Computed values

gaseous Sr(allyl), name: (allyl)strontium / ωB97M-V//ωB97X-D3(BJ) / Sr 5s contribution to the orbital from which the electron is removed in vertical ionisation 89 % / portion of the vertically ionised orbital falling outside the shells occupied in the free atoms 7 % / hole-orbital RMS radius (vertical ionisation) 2.5 angstrom
clean Si(001)-(2×1) surface, reaction C2H4(g) → C2H4* (addition to dangling bonds; one C atom bonds to each site) at the two atoms of one dimer (bare Ge and bare Ge), surface cell area 2.36 nm² / rev-vdW-DF2//r2SCAN+rVV10 (remark: r2SCAN+rVV10 missed its lab check on barriers) / activation energy from the adsorbed state 0.31 eV / apparent activation energy (TS relative to the separated reactants) -0.39 eV / Ea,rev 0.73 eV
gaseous Ti(vinyl)4, name: tetravinyltitanium / B2GP-PLYP-D3(BJ)//ωB97X-D3(BJ) (remark: not checked against measurements; an electronic state is unsure) / IE_v 9.33 eV
alpha-AlF3 (R-3c, no. 167), O_i defect / HSE06 (remark: a lower state may be missing; this method missed its lab check) / highest stable charge state 1 e